Computed values

We ran HSE06 on α-tin(II) sulfide (Pnma, No. 62) and found that its calculated least direct gap is 1.36 eV and its calculated band gap with spin-orbit coupling is 1.14 eV. Measurements on it find a smallest direct gap of 1.3 eV (orthorhombic, approximate) and a band gap of 1.08 eV (orthorhombic).
We ran HSE06 on Zn5Al18O32 (R3m, No. 160) and found that its calculated least direct gap is 5.56 eV, its density is 4.26 g/cm³ and its energy above competing phases is 37 meV/atom.